Calculated properties

a collision-limit estimate on PBE0-D3(BJ) run on gas-phase reaction ZrH(NMe2)3 → ZrH(NMe2)2 + NMe2 (remark: not checked against measurements) finished: log10(k∞,max/s⁻¹) at 200 °C = -20.4, log10(k∞,max/s⁻¹) at 300 °C = -13.4, log10(k∞,max/s⁻¹) at 400 °C = -8.5
PBEsol + defect scattering theory run on scandium trialuminide (Al₃Sc) [Pm3̄m], point defect Cr(Al) (remark: not checked against measurements; the functionals differ widely) finished: residual resistivity increase per at.% of defects, dilute limit = 17.8 μΩ cm per at.%
hybrid DFT (HSE06) run on Pd₇P₃ [R3̄], r2SCAN-optimized geometry finished: ⟨v_F⟩ = 4.75 ×10⁵ m/s
RPBE-D3//r²SCAN+rVV10 run on SiCl₄/m-ZrO₂(001) (clean surface), coverage 0.93 × 10¹⁴ cm⁻², molecular state (remark: not checked against measurements; the surface is metastable, as it has a lower form; at best metastable, as a reacted form is lower in r2SCAN+rVV10) finished: adsorption energy E_ads (negative = exothermic) = -1.08 eV
rev-vdW-DF2 run on 6-atom cluster of tantalum on an α-cristobalite SiO₂(101) slab terminated with 4.9 single silanols nm⁻², lowest-energy isomer identified, without surface reaction (remark: the same calculation in r2SCAN+rVV10 missed its lab check; may include a change of the surface itself; rests on an intact structure that is metastable against reacting with the surface; the flat form isn't level) finished: energy per atom relative to the bulk metal = 2.86 eV, E_bind per atom, free-atom reference (positive = stable) = 5.40 eV, splitting energy into 3-atom + 3-atom adsorbed clusters = 7.21 eV
HISS run on β-trisilicon tetranitride, point defect Cᵢ, total spin moment of 1 μB in the -1 charge state and 0 μB in the -2 charge state, with a metastable structure in the -1 charge state (remark: such values missed their lab check) finished: vertical transition energy for radiative electron capture, initial charge state -1 = 1.63 eV, vertical optical ionization energy, electron to the conduction band, initial charge state -2 = 4.53 eV, E_em for hole capture at q = -2 (vertical, if radiative) = 2.09 eV, vertical absorption energy for exciting a valence band electron to the defect at charge -1 = 4.99 eV
PBE0-D3(BJ) run on gas-phase reaction [V(SMe)4]2 → 2 V(SMe)4 (remark: not checked against measurements; a ground state's spin is unsure) finished: ΔH_diss(298 K) = 126.2 kJ mol⁻¹, molar reaction entropy Δ_rS_m at 298 K and 1 bar = 233 J/(mol K)
scalar-relativistic Hartree-Fock run on two-atom system of uncharged Fe and Rh in free space, lowest-lying state found, unrestricted orbitals (remark: unlike r2SCAN's) finished: N↑ − N↓ at 0.6 Å separation = 3
LAK on r²SCAN geometries run on a-InGaZnO₄ cooled at a rate of 3 × 10¹² K/s, Ga atom (bonded to 4 O at 1.83 to 1.86 Å), pristine structure from quench run 5 (remark: such values missed their lab check; a learned potential made the glass; the sign means little, as η is near 1) finished: ⁷¹Ga quadrupole coupling C_Q (eQV_zz/h) = -10.3 MHz
rev-vdW-DF2//r²SCAN+rVV10 run on bare tungsten(110), reaction MoO2Cl2 → MoO2Cl* + Cl* at a full inhibitor layer of butylphosphonic acid (bound by BuPO3H2 → PC4H10O3* + ½ H2; 5.4 per nm²), less one molecule per cell,, 1.48 nm² periodic slab model (remark: not checked against measurements; other bonds change too; the inhibitors move aside, over an unknown barrier; the reference layer relaxed to a lower form) finished: reaction energy to the adsorbed products, relative to the separated reactants = -2.13 eV
r²SCAN+rVV10 run on wurtzite AlN with Ca on 8.33% of the cation sites and Hf on 8.33% of the cation sites, (0001) film at +1% biaxial strain, one quasi-random Al40Ca4Hf4N48 cell (remark: the same calculation in HSE06 missed its lab check) finished: theoretical energy gap (counting any defect levels) = 2.90 eV
hybrid DFT (HSE06) run on GaAl7N8 [Cm], Ti on Al's site, an ordered alloy, on the 4b site with 4 N neighbours at a mean 1.89 Å finished: nearest-neighbor Ti-N distance (charge state +1) = 1.90 Å, off-center displacement of Ti (charge state +1) = 0.03 Å, nearest-neighbor Ti-N distance (charge state 0) = 1.95 Å, off-center displacement of Ti (charge state 0) = 0.10 Å, nearest-neighbor Ti-N distance (charge state -1) = 2.05 Å, off-center displacement of Ti (charge state -1) = 0.21 Å
r²SCAN+rVV10 run on Si(111) terminated with one F per outermost Si atom, etch step (*Si)SiF3 → *SiF + SiF2(g) (SiF2 leaving; once the site has reacted with 2 F2), in-plane supercell area: 1.15 nm2 (remark: an adsorbed atom starts beneath the surface) finished: ΔE_ZPE for the reaction to the separated products = -0.08 eV
a collision-limit estimate on ωB97M(2)//PBE0-D3(BJ) run on the gas-phase reaction BMe2(OCH2CF3) → BMe2 + OCH2CF3 (remark: not checked against measurements) finished: log10(k∞,max/s⁻¹) at 200 °C = -43.9, log10(k∞,max/s⁻¹) at 300 °C = -32.7, log10(k∞,max/s⁻¹) at 400 °C = -24.7
RPBE//rev-vdW-DF2 run on scission of surface-bound SiCl₂CH₃ into surface-bound CH₃ and SiCl₂ on the Co/Si termination of CoSi(100) (remark: not checked against measurements) finished: surface reaction energy ΔE, each adsorbate in its own cell = 0.58 eV
r²SCAN ΔSCF on r²SCAN+rVV10 geometries run on clean (0001) surface of cobalt, C atom (in C7H10Pt; bonded to 3 H and Pt) of reacted Pt(MeCp)Me3 (split into C7H10Pt (on Co) and 2 × CH3 (on Co)), areal coverage of 1.19 per square nanometer (remark: its lab check passed, but had no case like this; other products may be lower) finished: C 1s binding energy (referenced to the Fermi level, calibrated to one measured line) = 283.15 eV
optB88-vdW//rev-vdW-DF2 run on surface reaction CH₃C(O)₂CHC(CH₃)O_ads → CH₃C(O)₂CHC(CH₂)O_ads + H_ads on single-crystal Ru(101̄5) (remark: the same calculation in rev-vdW-DF2 missed its lab check) finished: activation barrier relative to the adsorbed reactant = 0.30 eV
PBE0-D3(BJ)/SMD//B3LYP-D4 with no outer waters run on electrode reaction [SbF(OH)₅]⁻ + 2 H⁺ + 2 e⁻ = [SbF(OH)₃]⁻ + 2 H₂O in water (remark: the same calculation in ωB97M-V/SMD missed its lab check; the method's mean absolute error on like measurements is 0.38 V) finished: standard half-cell reduction potential versus SHE = 0.49 V
r²SCAN+rVV10 run on dangling bond on a Ga atom back-bonded to two As and one O, near the interface between Al₂O₃ and GaAs(001) terminated by Ga, 0.5 Å into the GaAs from interface 2, the lower cation-terminated (001) face of GaAs against Al2O3, total charge 0, reaction: Ga• + NH3 → Ga-NH2 + H (remark: one path at one site in one model; the released atom ends up bonded, not free; not checked against measurements) finished: E_TS − E_FS = 0.39 eV
hybrid DFT (HSE06) run on cubic yttrium(III) oxide [Ia3̄], point defect Ge(Y), at the 8a Wyckoff position with 6 O nearest neighbours, average distance 2.28 Å (remark: this method missed its lab check) finished: most positive stable charge = 1 e, lower limit of the stable charge states = -1 e
LDA on r²SCAN+rVV10 geometries run on Ru/o-Hf₀.₅Zr₀.₅O₂/Ru stack in short circuit ((111)-oriented Pca2_1 film, (0001)-oriented metal), 6 cation planes thick, ordered alloy, hcp Ru strained to fit the film, abrupt single-domain model, polarization counted from cubic fluorite, with 1 O removed for each outermost cation at its top interface, polarized away from the top interface (remark: not checked against measurements) finished: out-of-plane electric field E_z inside the film (negative if antiparallel to P) = 2.5 MV/cm
r²SCAN-D4//PBE0-D3(BJ) run on gas-phase reaction [SnI4]2 → 2 SnI4 (remark: the dimer is a loose pair) finished: ΔH_diss(298 K) = 11.7 kJ mol⁻¹
HSE06 (relaxed in HSE06) run on one N atom replacing one O atom in amorphous In-Ga-Zn oxide (In:Ga:Zn atomic ratio 1:3:2), at the oxygen position bound to gallium at 1.86, 1.87 and 2.19 Å and to indium at 2.30 Å before defect formation (remark: a learned potential made the glass; not checked against measurements, and a related check on crystals missed; one site in one model; includes a lasting rearrangement of the glass) finished: effective correlation energy U_eff = -0.71 eV
ωB97M(2)//PBE0-D3(BJ) run on gas-phase reaction Mo(OiPr)4 → MoH(OiPr)3 + Me2CO (remark: not checked against measurements; a ground state's spin is unsure) finished: ΔH‡ (298 K), one step = 115.2 kJ mol⁻¹
HISS run on monoclinic HfO2 [P21/c], Re on Hf's site, net spin 0 μB at charge +3 and 1 μB at charge +2 (remark: such values missed their lab check) finished: vertical transition energy for radiative electron capture, initial charge state +3 = 4.13 eV, vertical optical ionization energy, electron to the conduction band, initial charge state +2 = 6.10 eV
DFT (r2SCAN) run on B interstitial located at the Sigma 9 (221)[11̄0] symmetric tilt boundary in RuAl of CsCl type, solute at its minimum-energy site, area per solute 0.80 nm² finished: d_min(B-Ru) at the B solute = 2.06 Å, d_min(B-Al) at the B solute = 2.22 Å, net Bader charge of the B solute = -0.61 e, Voronoi atomic volume of segregated B = 10.5 Å3
DFT (r2SCAN) run on S substituting for Al at the Σ5 (210)[001] symmetric tilt grain boundary in CsCl-type NiAl, substituting for Al 3.5 Å from the boundary plane, one solute atom per 0.73 nm² (remark: not checked against measurements) finished: impurity segregation energy with respect to a substitutional lattice site in bulk NiAl (negative if bound) = -0.24 eV
r²SCAN ΔSCF run on non-crystalline In–Ga–Zn oxide with [In]:[Ga]:[Zn] = 1:3:6, nearest metal to an H on metal at an O vacancy holding one H (charge -1; with two electrons trapped on metals) (remark: not checked against measurements; a learned potential made the glass; without the cell's charged background, about 0.2 eV higher per unit of positive charge; some sites may ionize in a larger cell; most sites are probably less stable than at charge +1) finished: Ga 2p binding energy minus its mean value in the defect-free film (averaged over 6 Ga sites) = 0.17 eV, lowest shift in Ga 2p core-electron binding energy (ΔCEBE) among 6 gallium sites, measured from the gallium mean in the defect-free film = -0.26 eV, Ga 2p core-level shift (CLS) from the mean Ga 2p BE of the defect-free film, maximum across the 6 sites that are Ga = 0.49 eV
PBE0-D3(BJ)//ωB97X-D3(BJ) run on gaseous Ni(MeCp)(OH), name: hydroxo(methylcyclopentadienyl)nickel (remark: the singlet is spin-contaminated, so the true gap is probably about twice this) finished: S–T gap E_singlet − E_triplet (without ZPVE) = 0.46 eV
r²SCAN on r²SCAN+rVV10 geometries run on amorphous Al₂O₃ bearing 7.2 fluorine atoms per square nanometer, intact adsorbed AlCl3, areal coverage of 0.90 per square nanometer (remark: one small patch, and a learned potential made the glass; the surface is metastable, as it has a lower form; a bond of the surface opens) finished: vacuum level with the adsorbate relative to that of the adsorbate-free surface = 0.54 eV
r²SCAN + transition-state theory with a kT/h prefactor run on a Ge dangling bond (backed by two Ge and one Si) near the interface of SiO2 on relaxed Si0.25Ge0.75(001), 0.5 Å into the Si0.25Ge0.75 from interface 2, total charge +1, reaction: Ge-H + H in a bond of the channel → bare Ge + H2 (remark: one path at one site in one model; the same calculation in HSE06 missed its lab check) finished: base-10 logarithm of the zero-point-corrected forward rate in s⁻¹ at 125 °C = -2.4, base-10 logarithm of the zero-point-corrected forward rate in s⁻¹ at 400 °C = 4.1, decadic logarithm of the ZPVE-corrected rate constant of the reverse reaction in s⁻¹ at 125 °C = 6.8, decadic logarithm of the ZPVE-corrected rate constant of the reverse reaction in s⁻¹ at 400 °C = 9.5
rev-vdW-DF2 run on TiCp(NH) adsorbed on N/Ti-terminated TiN(100) (remark: this method missed its lab check) finished: E_form using solid Ti and CH₄, NH₃ and H₂ gases as references = 3.57 eV